When La2 Pd1 Pt3 Sn2 [#156] is calculated with r2SCAN, the interband ε2 (0.5 eV) is 50, the interband ε2 (0.75 eV) is 28, the interband ε2 (1 eV) is 18, the interband ε2 (1.25 eV) is 11, the interband ε2 (1.5 eV) is 8.6 and the interband ε2 (2 eV) is 7.8. When ordered Hf0.75Zr0.25Si [#6] is calculated with r2SCAN, the interband ε2 (3 eV) is 14 and the interband ε2 (5 eV) is 13. We ran r2SCAN on C1 Rh1 Ti3 [#63] and found that its interband ε2 (0.5 eV) is 54, its interband ε2 (0.75 eV) is 50, its interband ε2 (1 eV) is 42, its interband ε2 (1.25 eV) is 38, its interband ε2 (1.5 eV) is 31 and its interband ε2 (2 eV) is 21. We ran r2SCAN on Al3 Hf1 Pd12 [#123] and found that its interband ε2 (3 eV) is 13 and its interband ε2 (5 eV) is 6.6. When Sr2PdAuIn4 [Amm2] is calculated with r2SCAN, the interband ε2 (3 eV) is 13 and the interband ε2 (5 eV) is 4.0. We ran r2SCAN on Y2MgCu3Ge4 [P-4m2] and found that its interband ε2 (3 eV) is 16 and its interband ε2 (5 eV) is 8.9. When Cu3Au-type La3In is calculated with r2SCAN, the interband ε2 (0.5 eV) is 54, the interband ε2 (0.75 eV) is 47, the interband ε2 (1 eV) is 43, the interband ε2 (1.25 eV) is 40, the interband ε2 (1.5 eV) is 36 and the interband ε2 (2 eV) is 23. When As3 Ca2 Ni4 Pd1 [#115] is calculated with r2SCAN, the interband ε2 (0.5 eV) is 50, the interband ε2 (0.75 eV) is 23, the interband ε2 (1 eV) is 20, the interband ε2 (1.25 eV) is 21, the interband ε2 (1.5 eV) is 20 and the interband ε2 (2 eV) is 15. We ran r2SCAN on Sr3ScTa2O9 [P-3m1] and found that its interband ε2 (3 eV) is 0.06 and its interband ε2 (5 eV) is 0.94. When Au2 Ni2 Y5 [#64] is calculated with r2SCAN, the interband ε2 (3 eV) is 11 and the interband ε2 (5 eV) is 4.8. We ran r2SCAN on La3 Rh8 Y1 [#160] and found that its interband ε2 (0.5 eV) is 70, its interband ε2 (0.75 eV) is 64, its interband ε2 (1 eV) is 56, its interband ε2 (1.25 eV) is 48, its interband ε2 (1.5 eV) is 44 and its interband ε2 (2 eV) is 26. When Co2 Mg1 Sn4 [#166] is calculated with r2SCAN, the interband ε2 (3 eV) is 15 and the interband ε2 (5 eV) is 8.8. We ran r2SCAN on LaMg2Ag4 [I4/mmm] and found that its interband ε2 (0.5 eV) is 61, its interband ε2 (0.75 eV) is 38, its interband ε2 (1 eV) is 35, its interband ε2 (1.25 eV) is 28, its interband ε2 (1.5 eV) is 24 and its interband ε2 (2 eV) is 16. When La1 Mn1 Ni1 Si2 [#119] is calculated with r2SCAN, the interband ε2 (3 eV) is 13 and the interband ε2 (5 eV) is 9.4. We ran r2SCAN on Ca1 Hg3 [#194] and found that its interband ε2 (3 eV) is 6.5 and its interband ε2 (5 eV) is 3.6. When As1 La1 Ni1 Pd1 Sb1 [#129] is calculated with r2SCAN, the interband ε2 (3 eV) is 11 and the interband ε2 (5 eV) is 7.4. When Ba2GeSe [Cmcm] is calculated with r²SCAN+rVV10, the interband ε2 (0.5 eV) is 8.2, the interband ε2 (0.75 eV) is 8.7, the interband ε2 (1 eV) is 3.7, the interband ε2 (1.25 eV) is 2.4, the interband ε2 (1.5 eV) is 2.5 and the interband ε2 (2 eV) is 4.9. When ordered SrPd2In0.5Ga1.5 [#115] is calculated with r2SCAN, the interband ε2 (0.5 eV) is 92, the interband ε2 (0.75 eV) is 56, the interband ε2 (1 eV) is 34, the interband ε2 (1.25 eV) is 24, the interband ε2 (1.5 eV) is 20 and the interband ε2 (2 eV) is 8.8. When Ba2 O6 Ru1 Zn1 [#225] is calculated with r2SCAN, the interband ε2 (0.5 eV) is 1.4, the interband ε2 (0.75 eV) is 0.18, the interband ε2 (1 eV) is 0.60, the interband ε2 (1.25 eV) is 0.64, the interband ε2 (1.5 eV) is 0.94 and the interband ε2 (2 eV) is 8.6. When CsCl-type HoHg is calculated with r2SCAN, the interband ε2 (3 eV) is 13 and the interband ε2 (5 eV) is 5.3. We ran r2SCAN on Ga6 La2 Mg1 [#164] and found that its interband ε2 (0.5 eV) is 52, its interband ε2 (0.75 eV) is 43, its interband ε2 (1 eV) is 58, its interband ε2 (1.25 eV) is 46, its interband ε2 (1.5 eV) is 38 and its interband ε2 (2 eV) is 31. We ran r2SCAN on Ga6 Sn1 Zn1 [#2] and found that its interband ε2 (0.5 eV) is 122, its interband ε2 (0.75 eV) is 39, its interband ε2 (1 eV) is 26, its interband ε2 (1.25 eV) is 28, its interband ε2 (1.5 eV) is 31 and its interband ε2 (2 eV) is 33. We ran r2SCAN on Ag2CuGeSe4 [I-4] and found that its interband ε2 (3 eV) is 3.5 and its interband ε2 (5 eV) is 6.9. We ran r2SCAN on skutterudite-type NiSb3 and found that its interband ε2 (0.5 eV) is 47, its interband ε2 (0.75 eV) is 23, its interband ε2 (1 eV) is 13, its interband ε2 (1.25 eV) is 34, its interband ε2 (1.5 eV) is 39 and its interband ε2 (2 eV) is 25. We ran r2SCAN on ordered ZnIn0.5Ga0.5 [#63] and found that its interband ε2 (0.5 eV) is 142, its interband ε2 (0.75 eV) is 101, its interband ε2 (1 eV) is 62, its interband ε2 (1.25 eV) is 43, its interband ε2 (1.5 eV) is 43 and its interband ε2 (2 eV) is 26. We ran r2SCAN on Ga4 Ni1 Pd1 Y2 [#38] and found that its interband ε2 (3 eV) is 12 and its interband ε2 (5 eV) is 10. When Nb1 Sn2 Ti5 [#139] is calculated with r2SCAN, the interband ε2 (0.5 eV) is 72, the interband ε2 (0.75 eV) is 49, the interband ε2 (1 eV) is 40, the interband ε2 (1.25 eV) is 34, the interband ε2 (1.5 eV) is 29 and the interband ε2 (2 eV) is 20. We ran r2SCAN on La3Au2Zn9 [Immm] and found that its interband ε2 (0.5 eV) is 101, its interband ε2 (0.75 eV) is 65, its interband ε2 (1 eV) is 54, its interband ε2 (1.25 eV) is 34, its interband ε2 (1.5 eV) is 27 and its interband ε2 (2 eV) is 20. We ran r2SCAN on Cu5 Pd6 Se1 [#71] and found that its interband ε2 (0.5 eV) is 83, its interband ε2 (0.75 eV) is 63, its interband ε2 (1 eV) is 52, its interband ε2 (1.25 eV) is 38, its interband ε2 (1.5 eV) is 31 and its interband ε2 (2 eV) is 19. When B1 Co2 Ni1 Y1 [#123] is calculated with r2SCAN, the interband ε2 (0.5 eV) is 55, the interband ε2 (0.75 eV) is 45, the interband ε2 (1 eV) is 31, the interband ε2 (1.25 eV) is 29, the interband ε2 (1.5 eV) is 31 and the interband ε2 (2 eV) is 15. We ran r2SCAN on Al1 Cr3 [#223] and found that its interband ε2 (0.5 eV) is 46, its interband ε2 (0.75 eV) is 34, its interband ε2 (1 eV) is 20, its interband ε2 (1.25 eV) is 16, its interband ε2 (1.5 eV) is 19 and its interband ε2 (2 eV) is 19. When Hf3Mn2Al [P4/mmm] is calculated with r2SCAN, the interband ε2 (3 eV) is 27 and the interband ε2 (5 eV) is 10.